{"compound": "amorphous Si3N4 (NH2: 4.3 nm⁻², NH: 4.3 nm⁻²)", "system": "surface N atom (bonded to 4 Si; 4.0 Å below the adsorbate-free surface's top heavy atom) beside reacted NF3 (split into N2 (with N from the slab, with no bond to the surface), 2 × F (on Si) and HF (with H from the slab, with no bond to the surface)), adsorbed at an areal density of 0.86/nm²", "method": "r²SCAN+rVV10", "remark": "one small patch, and a learned potential made the glass; the surface is metastable, as it has a lower form; other products may be lower", "length of the shortest nitrogen–silicon bond [Å]": 1.78, "longest N–Si bond [Å]": 1.92}